Simulation summary

With MACE-MPA-0+D3(BJ) (machine-learned potential), we obtain for LaScO3 (space group P3m1) a heat of formation of -3.58 eV per atom.